## AgCu₃Au₄Sn₄ intermetallic in C2/m, (010)-oriented surface, 6.5 Å thick
r2SCAN results
γ_surf: 0.67 J/m^2

## inverse Heusler GaNiFe₂(110), 6.0 Å thick
PBEsol results
γ_surf: 2.20 J/m^2